Simulation summary

CGeSi6 [Cm] by DFT (r2SCAN) (remark: without LO-TO splitting) -> top zone-centre optical mode 728 cm^-1
BaIrZn3 [I4mm] by PET-OMAD-S (machine-learned potential) (remark: doubtful: it relaxed to a cell whose proportions differ from the given one's by over 8%; without LO-TO splitting) -> top zone-centre optical mode 185 cm^-1